Formula	Symmetry	System	Theory	Remark	Result
V₆PtGa	Pm3̄	Va_{V}⁰, 32-atom cell	hybrid DFT (HSE06)	-	density of states within about 0.4 eV of the Fermi energy 0.714 states/eV per atom
UPdCu₄	F4̄3m	Va_{U}⁰, 24-atom cell	DFT-PBEsol	-	mean radial displacement of the defect's first coordination shell (positive outward) -0.020 Å; max. displacement of host atoms 0.125 Å
L12 Pt3Ag	Pm-3m	Ga substituting for Pt, 16.7% Ga	DFT (r2SCAN)	-	average distance from the dopant site to its 12 nearest neighbors 2.801 Å; lattice volume change on a per-atom basis -0.687 %
(100)-oriented CrNi₄ surface	I4/m	8.3 Å film	DFT-PBEsol	doubtful	workfunction 4.85 eV
Cu₄MnSe₄	I4̄2m	Cuᵢ⁰, 36-atom cell	PBEsol+DMFT	-	largest paramagnetic-state d-shell local moment at long times 3.838 Bohr magnetons; maximum instantaneous local moment of a d shell 3.959 Bohr magnetons
Sr₂Rh₄InAs₃	C222	Ru_{Rh} (site 2 of 3), 1 in 12	DFT-PBEsol	-	density of states within about 0.4 eV of the Fermi energy 0.557 states/eV per atom
(110)-oriented TiMo₃ surface	Fm3̄m	8.8 Å film	SCAN+rVV10	-	density of states within about 0.2 eV of the Fermi energy 0.934 states/eV per atom
Sm₂Fe₂O₃Se₂	I4/mmm	-	hybrid DFT (HSE06)	-	magnetic moment 2.00 μ_B/atom